| formula | symmetry | theory | formation energy [eV atom⁻¹] |
|---|---|---|---|
| Li$_2$NiMn(PO$_4$)$_2$ | P2$_1$/m | r2SCAN+U | -2.39 |
| NbMo$_3$ | Fm$\bar{3}$m | r2SCAN | -0.09 |
| Pt$_3$Cu$_6$Au | P2$_1$/m | r2SCAN | -0.14 |
| KNaMnI4 | P21/m | r2SCAN+U+rVV10 | -1.23 |
| Ba2Mg3AlGe4 | P-4m2 | r2SCAN | -0.49 |
| CaVSi$_2$O$_7$ | C2 | r2SCAN+U | -3.02 |
| Sr$_2$ZrVO$_6$ | P$\bar{1}$ | r2SCAN+U | -3.30 |
| YPd$_4$CuIn$_2$ | R$\bar{3}$m | r2SCAN | -0.61 |
| MoAlP | I4mm | r2SCAN | -0.52 |
| SrGa$_2$Br$_4$ | C2/m | r2SCAN+rVV10 | -1.28 |
| NaCuSc$_2$Cl$_8$ | P$\bar{1}$ | r2SCAN+rVV10 | -2.09 |
| RbLi2VS4 | Ama2, No. 40 | r2SCAN+rVV10 | -1.32 |